According to HSE06, TaVC in P2_1/m (on the lattice of TiTaC) has a DOS near E_F (about ±0.2 eV) of 0.269 states/eV per atom.